Computed values

* interstitial H near the interface of monoclinic HfO2(001) on amorphous SiO2, 3.2 Å into the amorphous SiO2 from interface 2, bonded to 1 O at charge +1, bonded to 1 Si at charge -1: TASK (remark: one site in one model; shallow levels aren't counted; its depth differs with its charge) stable charge with the Fermi level at the VBM of monoclinic HfO2 1 e, stable charge with the Fermi level at the CBM of monoclinic HfO2 -1 e